First-principles data

Crystal & Symmetry & System & Method & Result \\
\hline
double perovskite Sr2CdWO6 (010) & P21/c, monoclinic & terminated by O over O & r2SCAN & occupied surface-state energy relative to the VBM 0.42 eV; depth of empty surface states below the conduction band minimum 0.58 eV; mean tensile surface stress (τ$_{11}$ + τ$_{22}$)/2 0.2 N/m \\
Y$_{2}$Mo$_{4}$O$_{15}$(011) surface & P2$_{1}$/c & top layer O, then 2 O & r2SCAN & occupied surface-state energy relative to the VBM 0.43 eV; depth of empty surface states below the conduction band minimum 0.12 eV; mean tensile surface stress (τ$_{11}$ + τ$_{22}$)/2 0.0 N/m \\
rhombohedral double perovskite lanthanum nickel manganite(10$\bar{1}$4) surface & - & top layer 2 O, then La$_{2}$NiMnO$_{2}$ & r2SCAN+U & occupied surface-state energy relative to the VBM 0.11 eV; depth of empty surface states below the conduction band minimum 0.37 eV; mean tensile surface stress (τ$_{11}$ + τ$_{22}$)/2 1.1 N/m \\
Ga2GeSe & I-42d & (101) surface, ending in half a plane of Ga over Se & r2SCAN & occupied surface-state energy relative to the VBM 0.28 eV; mean tensile surface stress (τ$_{11}$ + τ$_{22}$)/2 1.7 N/m \\